DFT results

compound  case  method  remark  length of the new Si-H bond in the product [Å]
Si0.5Ge0.5(100)-(2×1), with one F on each dimer atom  etch step H(g) → H (on its neighbour Si), with the surface's Ge-Si parted (the first reaction of H• near the Ge-Si dimer bond of (*Si)2(*SiF)GeF), near the site: one Si atom starts bonded to F at 1.59, Ge at 2.38, Ge at 2.39, Ge at 2.46 Å, 1.22 nm² cell  r2SCAN+rVV10  its electronic state is in doubt; one random arrangement of the alloy  1.49